Computed values

rock-salt SnTe (Fm-3m), (0 0 1) surface, 9.4 Å film by DFT-PBEsol => surface energy σ 0.28 J/m²